DFT results

According to r2SCAN meta-GGA, PtF$_{4}$ [Fdd2, no. 43] (at 600 K) has a phonon frequency below which 50% of the heat is carried of 38 cm⁻¹ and a phonon frequency below which 90% of the heat is carried of 112 cm⁻¹.